Calculated properties

the gas-phase dissociative ionization e⁻ + SbF4 → SbF3⁺ + F + 2 e⁻; ωB97M-V//ωB97X-D3(BJ) (remark: not checked against measurements); thermochemical threshold at 0 K: 13.63 eV
low-density amorphous InGaZnO₄ (5.53 g/cm³), In atom (bonded to 5 O; 3.88 Å from the defect) at an O vacancy holding one H (charge +1; as H on metal; the missing O was bonded to 1 In, 1 Ga and 1 Zn; nearest metals Ga at 1.7 Å, Zn at 2.0 Å, In at 2.3 Å, Ga at 2.8 Å and Ga at 3.3 Å); HSE06 on r2SCAN geometries (remark: such values missed their lab check, which had only other elements; a learned potential made the glass; includes a lasting rearrangement of the glass); indium-115 quadrupolar coupling C_Q: 226 MHz
structurally rearranged, initially clean (001) face of monoclinic HfO₂ that has adsorbed 11.4 HCl molecules per square nanometer, removal of one surface atom as HfCl4(g), surface area of 1.05 nm² per cell; RPBE//r2SCAN+rVV10 (remark: not checked against measurements; a rebuilt layer, which a real surface needn't reach; an upper bound); ΔE_removal at the most favorable site found, with any ligands drawn from the surface: 0.36 eV
hcp-Ru(0001)/rocksalt-TiN(001) (6 atomic layers)/hcp-Ru(0001) junction, layers named in order from the bottom, domain matching 16:11:16 in surface cells, strain within 2.1%, close-packed rows offset in azimuth by 4° then 4° relative to the preceding layer; LAK + Landauer transport (remark: the same calculation in r2SCAN missed its lab check on sharp joins of pure metals; an idealized interface; a lower structure may exist); specific resistance: 2.09 fΩ m²; R̄: 78.0 %; conductance per area from the Landauer formula: 0.3727 ×10¹⁵ S/m²